Calculated properties

r²SCAN-D4//ωB97X-D3(BJ) run on gaseous WI5⁻, triplet, anion of: tungsten pentaiodide (remark: the singlet is spin-contaminated, so the true gap is probably about twice this) finished: E(singlet) − E(triplet) = 0.32 eV
PBE0-D3(BJ)//ωB97X-D3(BJ) run on gaseous SbS⁻, triplet, anion of: antimony monosulfide (remark: the singlet is spin-contaminated, so the true gap is probably about twice this) finished: E(singlet) − E(triplet) = 0.21 eV
PBE0-D3(BJ)//ωB97X-D3(BJ) run on gaseous TiCl2(NH3), name: amminedichlorotitanium (remark: the singlet is spin-contaminated, so the true gap is probably about twice this) finished: E(singlet) − E(triplet) = 0.38 eV
ωB97M-V//ωB97X-D3(BJ) run on gaseous Nb(NtBu)(NEt2), name: (tert-butylimido)(diethylamido)niobium (remark: the singlet is spin-contaminated, so the true gap may differ much; a ground state's spin is unsure) finished: E(singlet) − E(triplet) = 0.06 eV